First-principles data

| formula | case | method | remark | net Mo loading per cycle at T = 400 °C [atoms/nm²] |
|---|---|---|---|---|
| thermal (plasma-free) ALD of Mo on Mo(110), Mo(CO)6 + O2 chemistry | doses: 10 Pa for 2 s then 100 Pa for 10 s, with 5 s purges | a mean-field microkinetic model on r²SCAN+rVV10//rev-vdW-DF2 (worse than guessing on published processes) | this model missed its lab check; the model has no sink for the precursor's carbon, so any that stays limits growth; saturation is unsure, as dense layers rebuild the surface; unlimited, CVD-like growth from an endless supply of gas, with solid C favoured | 100000 |